Calculated properties

We ran r²SCAN-D4/SMD//B3LYP-D4 on the aqueous cleavage of the Si-N bond of Si(NH2)3-NH2 (a cluster model of silicon nitride) by H2O2 (keeping its O-O bond) (3 additional explicit H₂O, etchant at 1 mol L⁻¹, associative reaction path) (remark: this method missed its lab check) and found that its Gibbs energy of the reactant complex relative to the separated reactants (25 °C) is -1.6 kJ/mol, its Gibbs energy of the first transition state relative to the separated reactants (Si-O forms, 25 °C) is 40.4 kJ/mol, its Gibbs energy of the intermediate relative to the separated reactants (adduct, 25 °C) is -19.0 kJ/mol, its Gibbs energy of the second transition state relative to the separated reactants (Si-N breaks, 25 °C) is -3.1 kJ/mol and its Gibbs energy of the product complex relative to the separated reactants (25 °C) is -73.0 kJ/mol.
We ran HSE06-D3(BJ)//r²SCAN+rVV10 with a ωB97M-V cluster correction on the reaction H(g) + CH3* → CH2* + H2(g) (abstraction by a radical) at a surface C atom on (111) surface of diamond covered with hydrogen except at the reaction site (neighbouring C atom carrying H, lateral cell area 0.88 nm²) (remark: r2SCAN+rVV10 missed its lab check on barriers) and found that its activation barrier (from the adsorbed state) is 0.51 eV, its transition-state energy (relative to the separated reactants) is 0.51 eV, its reverse barrier (from the adsorbed products) is 0.71 eV and its overall barrier (largest rise from any state to a later one, desorption included) is 0.51 eV.